DFT results

formula & space group & system & method & remark & result \\
\hline
Ti(CH3)2Cp2 adsorbed on Si-terminated TiSi(210) (axes b < c < a) & - & - & rev-vdW-DF2 & - & change in zero-point energy upon adsorption 0.01 eV; net Bader charge of the adsorbate -0.07 e; work-function difference between the surface with and without the adsorbate, one adsorbate per 1.95 nm² -0.86 eV; largest harmonic frequency of the adsorbed species 3158 cm-1 \\
hexagonal TaN & P6̄m2 & WC-type structure, in shear on (10-11) along [-12-10], other stresses relaxed & DFT (r2SCAN) & - & shear-induced dilatation at 21% shear strain 3.4 % \\
bare (0001) surface of α-Al₂O₃ & - & intact adsorbed EtCOOH, coverage 0.73 per nm² & r²SCAN on r²SCAN+rVV10 geometries & at best metastable, as a reacted form is lower & change in the vacuum energy level from the adsorbate-free to the adsorbate-covered surface -0.84 eV \\
low-density a-InGaZnO₄ (ρ = 5.24 g/cm³) & - & O atom (bonded to 2 In and 1 Ga; 3.12 Å from the defect) at an O vacancy (charge 0; the missing O was bonded to 1 Ga and 2 Zn; nearest metals Zn at 1.4 Å, Zn at 1.6 Å, Ga at 1.6 Å, Zn at 3.5 Å and Ga at 3.6 Å) & DFT (r2SCAN) & such values missed their lab check; a learned potential made the glass & NQCC C_Q for ¹⁷O 4.74 MHz; electric field gradient asymmetry parameter 0.46 \\
monoclinic HfO₂ & - & N replacing O adjacent to Y replacing Hf, charge +4, at a 3-fold site of O, C1 symmetry, atom: the defect's N, with 2 O, 2 Hf and 1 Y as neighbours & DFT (r2SCAN) & - & on-site IFC along the stiffest principal axis (rest of the lattice fixed) 57.5 eV/Å²; second-largest eigenvalue of the single-atom Hessian (all other atoms frozen) 47.5 eV/Å²; lowest eigenvalue of the single-atom Hessian (all other atoms frozen) 11.0 eV/Å² \\
amorphous mixed oxide of indium, gallium and zinc in the atomic proportions 4:2:3 & - & O atom (bonded to 1 In and 2 Ga; 3.89 Å from the defect) at interstitial H (charge +1; as a hydroxyl; nearest metals Zn at 2.5 Å, Zn at 2.5 Å, In at 2.5 Å, Ga at 2.8 Å and Ga at 2.8 Å) & DFT (r2SCAN) & such values missed their lab check; a learned potential made the glass & NQCC C_Q for ¹⁷O 4.53 MHz; electric field gradient asymmetry parameter 0.32 \\
diffusion of subsurface F toward the Mo(110) surface & - & 1.8 F atoms/nm², from its most stable site 2.15 to 4.3 Å deep to that on the surface & RPBE + harmonic transition-state theory on rescaled rev-vdW-DF2 geometries and vibrations & not checked against measurements & log10 k (k in s⁻¹) at 200 °C 4.0; log10 k (k in s⁻¹) at 300 °C 5.6; log10 k (k in s⁻¹) at 400 °C 6.7 \\
gas-phase oxidative addition Ir(EtCp) + HI → IrH(EtCp)I & - & - & ωB97X-D3(BJ) & - & reaction entropy change ΔS at 298 K and a pressure of 1 bar -167.6 J/(mol K); zero-point vibrational energy contribution to the heat of reaction 14.3 kJ mol⁻¹ \\
gas-phase oxidative-addition pathway from Rh(CH₂CHCH₂)(CO) + NH₃ to RhH(CH₂CHCH₂)(NH₂)(CO) & - & - & ωB97X-D3(BJ) & - & q_Hirshfeld(Rh) in the product 0.36 e \\
polar orthorhombic (Pca21) Hf₀.₅Zr₀.₅O₂ with Sc on 6.25% of the cation sites and compensating vacancies on 1.56% of the O sites & - & (001) film at +3% biaxial strain, one quasi-random Hf15Zr15Sc2O63 cell, uniform polarization reversal with the polar and spacer layers swapping roles & DFT (LDA) & not checked against measurements; probably an upper bound & polarization reversal barrier 12.7 meV per formula unit \\
the gas-phase dissociation Ta(CF3)F4⁻ → Ta(CF3)F3 + F⁻ & - & - & ωB97M-V//ωB97X-D3(BJ) & not checked against measurements & 0 K dissociation energy 4.46 eV \\
bare Ru(0001) & - & RuO4 adsorbed on a full inhibitor layer of 2,2,6,6-tetramethyl-3,5-heptanedione (enol) (bound by Hthd → C11H19O2* + ½ H2; 1.9 per nm²), 1.57 nm² cell, gas at 10 Pa & transition-state theory on r²SCAN+rVV10 & not checked against measurements; the adsorbed precursor is ionized, so this holds only at about one per cell; with estimated vibrations & log10 of the equilibrium fractional coverage by the intact molecule at 250 °C, ignoring reactions -2.0 \\
antipolar Pbca polymorph of HfO₂ co-substituted with aluminum (6.25% of metal sites) and titanium (3.12% of metal sites) and compensated by oxygen vacancies (1.56% of oxygen sites) & - & stress-free, one quasi-random Hf29Al2TiO63 cell & DFT (r2SCAN) & not checked against measurements & energy relative to the polar orthorhombic Pca2_1 phase -2.5 meV per formula unit \\
a-InZnO (In:Zn = 1:1) & - & O atom (bonded to 1 In and 2 Zn; to 1 In and 3 Zn without the defect; 2.35 Å from the defect) at interstitial H (charge -1; as a hydroxyl; nearest metals In at 2.6 Å, In at 2.7 Å, In at 2.7 Å, Zn at 2.9 Å and Zn at 3.1 Å) & DFT (r2SCAN) & such values missed their lab check; a learned potential made the glass; metals trap two of the electrons, and in HSE06 such forms are almost never as stable as charge +1; includes a lasting rearrangement of the glass & NQCC C_Q for ¹⁷O -4.27 MHz; electric field gradient asymmetry parameter 0.81 \\
c-Si & - & substitutional B impurity adjacent to interstitial Cr, charge 0, spin 5/2, about C3v symmetry, nucleus: Cr with 1 B at 2.25 Å and 9 Si at 2.47 to 2.79 Å, part of the defect and with the most spin & hybrid DFT (HSE06) & transition-metal guests' couplings missed their lab check; the orbital term is left out, and may be large & ⁵³Cr isotropic HFCC a_iso 16.6 MHz; axial part (A∥ − A_iso)/2 of the ⁵³Cr hyperfine tensor 0.04 MHz \\
SiClF₂(ads) → SiClF(ads) + F(ads) on Ni-terminated δ-Ni₂Si(100) (axes b < a < c) & - & - & rev-vdW-DF2 & not checked against measurements & energy change of the surface reaction, each species adsorbed on its own 0.71 eV \\